Simulation summary

With r²SCAN, we obtain for YAgGe (space group P63mc) a lowest zone-centre optic mode frequency (negative when imaginary) of 87.85 cm-1.